Calculated properties

Within HSE, C migration by the vacancy mechanism in α-quartz GeO2 [P3121] (path: the lowest for long-range travel along one line, on O's site, paired with a vacancy of O, charge -2) (remark: a rival form or path lies close; not checked against measurements) is found to have a lowest eigenvalue of the saddle-point elastic dipole tensor relative to the orientation-averaged ground state (positive for lattice expansion) of -9.0 eV, an intermediate principal component of the activation elastic dipole, saddle point minus orientation-averaged ground state (positive if it expands the crystal) of 3.6 eV and a ΔP_max, largest principal elastic dipole of the transition state after subtracting the orientation-averaged ground-state dipole (positive for dilatation of the crystal) of 9.8 eV.